Computed values

Within r²SCAN, Tl3BiS3 (space group R3m) is found to have an ion-clamped dielectric constant (r²SCAN) of 9.76.